| Compound | Case | Theory | Remark | Result |
|---|---|---|---|---|
| interstitial F solute at the Σ9 symmetric tilt grain boundary with boundary plane (221) and tilt axis [1-10] in the CsCl-type phase of RuAl | 1.25 solute atoms per nm² | r2SCAN + Landauer transport | this method missed its lab check on pure metals' clean boundaries; may not be converged | solute-induced increase in specific grain boundary resistance 0.2 fΩ m²; specific resistance (resistance × area) 1.05 fΩ m²; mean electron reflection probability 59.2 %; areal Landauer conductance 0.5632 ×10¹⁵ S/m² |
| interstitial S atom at the asymmetric Σ75 interface joining (3 -4 0) and (2 -11 10) faces of fcc Cu grains, 52.2° misorientation | site ranked 9 of 62 from the most stable by a learned potential, 1.04 solute atoms per nm² | PBEsol + Landauer transport | the same calculation in r2SCAN missed its lab check on pure metals' clean boundaries; the solute changed the boundary's structure | solute-induced increase in specific grain boundary resistance 0.139 fΩ m²; specific resistance (resistance × area) 0.334 fΩ m²; mean electron reflection probability 28.1 %; areal Landauer conductance 0.8404 ×10¹⁵ S/m² |
| Cu-doped Σ11(332)[1-10] symmetric tilt grain boundary in bcc Mo | substituting for Mo, 1.07 solute atoms per nm² | LAK + Landauer transport | the same calculation in r2SCAN missed its lab check on pure metals' clean boundaries; may not be converged | solute-induced increase in specific grain boundary resistance -0.090 fΩ m²; specific resistance (resistance × area) 0.867 fΩ m²; mean electron reflection probability 50.1 %; areal Landauer conductance 0.5776 ×10¹⁵ S/m² |
| Mn at the Σ11 (113)[1-10] symmetric tilt grain boundary in fcc Rh | substituting for Rh, 8.35 solute atoms per nm² | PBEsol + Landauer transport | the same calculation in r2SCAN missed its lab check on pure metals' clean boundaries; what a magnetic solute adds depends strongly on the functional; may not be converged | solute-induced increase in specific grain boundary resistance 0.235 fΩ m²; specific resistance (resistance × area) 0.437 fΩ m²; mean electron reflection probability 50.6 %; areal Landauer conductance 1.159 ×10¹⁵ S/m² |
| O atom occupying a grain-boundary interstice in hcp Ru, asymmetric 77° boundary, (9 -5 -4 -3)/(-3 8 -5 -7) | site ranked 10 of 116 from the most stable by a learned potential, 1.09 solute atoms per nm² | LAK + Landauer transport | the same calculation in r2SCAN missed its lab check on pure metals' clean boundaries | solute-induced increase in specific grain boundary resistance 0.027 fΩ m²; specific resistance (resistance × area) 0.740 fΩ m²; mean electron reflectance with the (9 -5 -4 -3) grain as the incident side 52.3 %; mean electron reflectance with the (-3 8 -5 -7) grain as the incident side 55.9 %; areal Landauer conductance 0.7315 ×10¹⁵ S/m² |
| interstitial hydrogen at the Σ3 (112)[1-10] symmetric tilt grain boundary in NiAl with the CsCl structure | 2.49 solute atoms per nm² | LAK + Landauer transport | the same calculation in r2SCAN missed its lab check on pure metals' clean boundaries | solute-induced increase in specific grain boundary resistance 0.021 fΩ m²; specific resistance (resistance × area) 0.327 fΩ m²; mean electron reflection probability 25.4 %; areal Landauer conductance 0.7789 ×10¹⁵ S/m² |
| Sc-decorated Σ11 (113)[1-10] STGB of FCC Ir | substituting for Ir, 2.72 solute atoms per nm² | LAK + Landauer transport | the same calculation in r2SCAN missed its lab check on pure metals' clean boundaries; may not be converged | solute-induced increase in specific grain boundary resistance 0.267 fΩ m²; specific resistance (resistance × area) 0.566 fΩ m²; mean electron reflection probability 53.2 %; areal Landauer conductance 0.9397 ×10¹⁵ S/m² |